Computed values

compound & symmetry & system & functional & remark & result \\
\hline
tetragonal CuNiWTi & P4mm, #99 & Zr-for-Ti substitution, doped with 25% zirconium & SOGGA & doubtful & total spin magnetic moment of the cell 0.681 Bohr magnetons; highest spin magnetic moment among all atomic sites 0.227 Bohr magnetons \\
cubic Ni₂SiO₄ & Fd3̄m, #227 & Nb-for-Ni substitution, site fraction 1/8 & PBEsol & doubtful: the moment doesn't fit the electron count, so bands are partly filled on this k-mesh & total spin magnetic moment of the cell 11.12 Bohr magnetons; highest spin magnetic moment among all atomic sites 1.544 Bohr magnetons \\
tetragonal VRb₂F₄ & I4/mmm, #139 & neutral missing F atom (next to 2 V), calculated in a cell of 28 atoms & r2SCAN+rVV10 & - & total spin magnetic moment of the cell 1 Bohr magnetons; highest spin magnetic moment among all atomic sites 2.493 Bohr magnetons \\
orthorhombic SnSrO₃ & Imma, #74 & Ir-for-Sr substitution, site fraction 1/8 & optB88-vdW & - & total spin magnetic moment of the cell 3.026 Bohr magnetons; highest spin magnetic moment among all atomic sites 2.328 Bohr magnetons \\
Ca2TiPd3Sb4 & C222 & Sn substituting for Sb (site 1 of 3), 1 in 12 & PBEsol & doubtful & total spin magnetic moment of the cell 0.529 Bohr magnetons \\
stannite-type InMn₂CuSe₄ & I4̄2m, #121 & Ag-for-Mn substitution, site fraction 1/8 & r2SCAN & - & total spin magnetic moment of the cell 4 Bohr magnetons; highest spin magnetic moment among all atomic sites 4.372 Bohr magnetons \\
tetragonal ZnHgCd₂S₄ & I4̄, #82 & neutral missing Hg atom, calculated in a cell of 32 atoms & r2SCAN & doubtful: the moment doesn't fit the electron count, so bands are partly filled on this k-mesh & total spin magnetic moment of the cell 1.169 Bohr magnetons; highest spin magnetic moment among all atomic sites 0.191 Bohr magnetons \\
monoclinic HgAg₂SiS₂Se₂ & C2, #5 & Sb-for-Se substitution, site fraction 1/8 & PBEsol & doubtful & total spin magnetic moment of the cell 0.327 Bohr magnetons; highest spin magnetic moment among all atomic sites 0.063 Bohr magnetons \\
orthorhombic Nb₂Cs₅S₄Cl₉ & Immm, #71 & Te-for-Cl substitution (site 2 of 3), site fraction 1/18 & PBEsol & - & total spin magnetic moment of the cell 1 Bohr magnetons; highest spin magnetic moment among all atomic sites 0.265 Bohr magnetons \\
scheelite-type CaMoO4 & I41/a & K substituting for Ca, 1 in 4 & LDA & - & total spin magnetic moment of the cell 0.919 Bohr magnetons; highest spin magnetic moment among all atomic sites 0.089 Bohr magnetons \\
monoclinic SnCdSiO₅ & C2/c, #15 & neutral missing Si atom, calculated in a cell of 48 atoms & r2SCAN+rVV10 & - & total spin magnetic moment of the cell 2 Bohr magnetons; highest spin magnetic moment among all atomic sites 0.393 Bohr magnetons \\
tetragonal Mn₃N₂ & P4/mmm, #123 & Fe-for-Mn substitution (5-fold site), site fraction 1/24 & HSEsol & - & total spin magnetic moment of the cell 0.990 Bohr magnetons; highest spin magnetic moment among all atomic sites 3.861 Bohr magnetons \\
V₂TiHfSe₈ & - & neutral missing Se atom (next to 2 Hf and 1 V) in a sheet, calculated in a cell of 36 atoms & BEEF-vdW & doubtful & total spin magnetic moment of the cell 7.591 Bohr magnetons \\
monoclinic SnSi₆ & C2/m, #12 & neutral missing Sn atom, calculated in a cell of 42 atoms & TASK & - & total spin magnetic moment of the cell 2 Bohr magnetons; highest spin magnetic moment among all atomic sites 0.275 Bohr magnetons \\
fergusonite LuNbO4 & C2/c & Mn substituting for Lu, 1 in 4 & r2SCAN+rVV10 & - & total spin magnetic moment of the cell 4 Bohr magnetons; highest spin magnetic moment among all atomic sites 3.476 Bohr magnetons \\
tetragonal MgC₂ & P4₂/mnm, #136 & Ru-for-Mg substitution, doped with 25% ruthenium & r2SCAN+rVV10 & doubtful: the moment doesn't fit the electron count, so bands are partly filled on this k-mesh & total spin magnetic moment of the cell 0.800 Bohr magnetons; highest spin magnetic moment among all atomic sites 0.801 Bohr magnetons \\
monoclinic NbLiO₃ & Pm, #6 & N-for-O substitution (2-fold site), site fraction 1/18 & N12 & - & total spin magnetic moment of the cell 1 Bohr magnetons; highest spin magnetic moment among all atomic sites 0.569 Bohr magnetons \\
tetragonal Cr₂CaBa₂O₆ & I4/mmm, #139 & neutral missing Cr atom, calculated in a cell of 44 atoms & r2SCAN+rVV10 & - & total spin magnetic moment of the cell 18 Bohr magnetons; highest spin magnetic moment among all atomic sites 2.420 Bohr magnetons \\
epsilon-Co₃N & - & S-for-N substitution, site fraction 1/6 & HSEsol & - & total spin magnetic moment of the cell 35.07 Bohr magnetons; highest spin magnetic moment among all atomic sites 2.077 Bohr magnetons \\
orthorhombic ordered Zr₀.₇₅Ti₀.₂₅O₂ & Cmmm, #65 & Bi-for-Zr substitution (site 1 of 2), site fraction 1/6 & vdW-DF-C09 & doubtful & total spin magnetic moment of the cell 0.499 Bohr magnetons; highest spin magnetic moment among all atomic sites 0.089 Bohr magnetons \\
rhombohedral Ta₂Ba₃O₈ & R3̄m, #166 & W-for-Ta substitution, site fraction 1/4 & HLE17 & - & total spin magnetic moment of the cell 1.021 Bohr magnetons; highest spin magnetic moment among all atomic sites 0.762 Bohr magnetons \\
ZrBrCl & - & Se substituting for Cl in a sheet, 12.5% Se & HSE06 & - & total spin magnetic moment of the cell 1 Bohr magnetons; highest spin magnetic moment among all atomic sites 0.468 Bohr magnetons \\
monoclinic Sc₂I₃ & C2/m, #12 & Ti-for-Sc substitution (4-fold site), doped with 12.5% titanium & r2SCAN+D3(BJ) & - & total spin magnetic moment of the cell 1 Bohr magnetons; highest spin magnetic moment among all atomic sites 1.173 Bohr magnetons \\
tetragonal MoFr₂OCl₅ & I4mm, #107 & neutral Mo interstitial, calculated in a cell of 36 atoms & DD-r2SCANH & - & total spin magnetic moment of the cell 8 Bohr magnetons; highest spin magnetic moment among all atomic sites 2.233 Bohr magnetons \\